Computed values

Compound, Symmetry, System, Functional, Density of states within about 0.4 eV of the Fermi energy [states/eV per atom], Electron spin polarization in an energy window around EF [%], Cell spin magnetic moment [μB], Maximum atom-resolved spin moment [μB]
RhCo, #187, "neutral Rh-site vacancy (VRh), under +2% of biaxial strain in the (0001) plane, 36-atom cell", DFT-PBEsol, 1.299, -12.50, 43.08, 1.941